amorphous Ga-Zn oxide (Ga:Zn = 5:1), Ga atom (bonded to 4 O; 3.51 Å from the defect) at an O vacancy (charge +2; the missing O was bonded to 2 Ga and 2 Zn; nearest metals Ga at 2.2 Å, Ga at 2.4 Å, Zn at 2.5 Å, Zn at 2.8 Å and Ga at 3.4 Å) | DFT-r2SCAN (remark: such values missed their lab check; a learned potential made the glass) | quadrupole coupling C_Q of ⁷¹Ga: 26.0 MHz | field-gradient asymmetry η: 0.22
a-In-Ga-O (cation ratio In:Ga = 1:5), Ga atom (bonded to 4 O at 1.82 to 1.87 Å) (the 3rd highest in coupling of 3 such), sample 4, generated by quenching, no defect introduced | HSE06 on r2SCAN geometries (remark: such values missed their lab check; a learned potential made the glass; the sign means little, as η is near 1) | quadrupole coupling C_Q of ⁷¹Ga: -12.8 MHz